{"compound": "CuNiCo", "space_group": "P4mm", "method": "MACE-MPA-0 (machine-learned potential)", "remark": "without LO-TO splitting", "highest phonon wavenumber at q = 0 (without LO–TO splitting) [cm-1]": 260}
{"compound": "Ag5F3Br2", "space_group": "C2/m", "method": "SevenNet-l3i5 (machine-learned potential)", "remark": "doubtful: it relaxed to a cell whose proportions differ from the given one's by over 8%; without LO-TO splitting", "highest phonon wavenumber at q = 0 (without LO–TO splitting) [cm-1]": 230}
{"compound": "Ag2SiTe3", "space_group": "Imm2", "method": "PET-OMat-S (machine-learned potential)", "remark": "without LO-TO splitting", "highest phonon wavenumber at q = 0 (without LO–TO splitting) [cm-1]": 338}
{"compound": "PtMo5Nb6", "space_group": "Immm", "method": "PBEsol", "remark": "without LO-TO splitting", "highest phonon wavenumber at q = 0 (without LO–TO splitting) [cm-1]": 252}
{"compound": "GaRhLa", "space_group": "P-62m", "method": "PBEsol", "remark": "without LO-TO splitting", "highest phonon wavenumber at q = 0 (without LO–TO splitting) [cm-1]": 192}
{"compound": "ReSeTe", "space_group": "P-1", "method": "rVV10", "remark": "without LO-TO splitting", "highest phonon wavenumber at q = 0 (without LO–TO splitting) [cm-1]": 278}
{"compound": "CuPt4", "space_group": "I4/m", "method": "MACE-MPA-0 (machine-learned potential)", "remark": "without LO-TO splitting", "highest phonon wavenumber at q = 0 (without LO–TO splitting) [cm-1]": 171}
{"compound": "PtScMg", "space_group": "Pnma", "method": "PET-MAD-S 1.6 (machine-learned potential)", "remark": "without LO-TO splitting", "highest phonon wavenumber at q = 0 (without LO–TO splitting) [cm-1]": 297}
{"compound": "CoRu2Sc3", "space_group": "P4/mmm", "method": "MACE-MPA-0 (machine-learned potential)", "remark": "without LO-TO splitting", "highest phonon wavenumber at q = 0 (without LO–TO splitting) [cm-1]": 259}
{"compound": "V2Nb4C3", "space_group": "P31m", "method": "MACE-MPA-0 (machine-learned potential)", "remark": "without LO-TO splitting", "highest phonon wavenumber at q = 0 (without LO–TO splitting) [cm-1]": 609}
{"compound": "ZrFeSb", "space_group": "P63mc", "method": "PET-OMat-S (machine-learned potential)", "remark": "without LO-TO splitting", "highest phonon wavenumber at q = 0 (without LO–TO splitting) [cm-1]": 227}
{"compound": "InAlPSb", "space_group": "P3m1", "method": "PET-OMAD-S (machine-learned potential)", "remark": "without LO-TO splitting", "highest phonon wavenumber at q = 0 (without LO–TO splitting) [cm-1]": 408}
{"compound": "RaSr2S3", "space_group": "P-3m1", "method": "PBEsol", "remark": "without LO-TO splitting", "highest phonon wavenumber at q = 0 (without LO–TO splitting) [cm-1]": 253}
{"compound": "Y3Mg2Ca", "space_group": "P4/mmm", "method": "PET-OMAD-S (machine-learned potential)", "remark": "without LO-TO splitting", "highest phonon wavenumber at q = 0 (without LO–TO splitting) [cm-1]": 235}
{"compound": "NbHfN2", "space_group": "Pbcm", "method": "MACE-MPA-0 (machine-learned potential)", "remark": "without LO-TO splitting", "highest phonon wavenumber at q = 0 (without LO–TO splitting) [cm-1]": 624}
{"compound": "RhNbZr2", "space_group": "P4/mmm", "method": "PET-OMAD-S (machine-learned potential)", "remark": "without LO-TO splitting", "highest phonon wavenumber at q = 0 (without LO–TO splitting) [cm-1]": 204}
{"compound": "Ni2PdCo2", "space_group": "R-3m", "method": "EAM (force field)", "remark": "without LO-TO splitting", "highest phonon wavenumber at q = 0 (without LO–TO splitting) [cm-1]": 296}
{"compound": "Pd10Mn", "space_group": "C2/m", "method": "PBEsol", "remark": "without LO-TO splitting", "highest phonon wavenumber at q = 0 (without LO–TO splitting) [cm-1]": 214}
{"compound": "Sn2InAg", "space_group": "P4/mmm", "method": "PBEsol", "remark": "without LO-TO splitting", "highest phonon wavenumber at q = 0 (without LO–TO splitting) [cm-1]": 112}
{"compound": "RhMoTi3", "space_group": "Cmcm", "method": "PET-MAD-S 1.6 (machine-learned potential)", "remark": "without LO-TO splitting", "highest phonon wavenumber at q = 0 (without LO–TO splitting) [cm-1]": 297}
{"compound": "CaLaSe2", "space_group": "I41/amd", "method": "PET-OMAD-S (machine-learned potential)", "remark": "without LO-TO splitting", "highest phonon wavenumber at q = 0 (without LO–TO splitting) [cm-1]": 190}
{"compound": "InPtTh", "space_group": "P-62m", "method": "PBEsol", "remark": "without LO-TO splitting", "highest phonon wavenumber at q = 0 (without LO–TO splitting) [cm-1]": 170}
{"compound": "TiHf3As4", "space_group": "P3m1", "method": "r2SCAN", "remark": "without LO-TO splitting", "highest phonon wavenumber at q = 0 (without LO–TO splitting) [cm-1]": 276}
{"compound": "Ta2CaO6", "space_group": "C2/m", "method": "PBEsol", "remark": "without LO-TO splitting", "highest phonon wavenumber at q = 0 (without LO–TO splitting) [cm-1]": 846}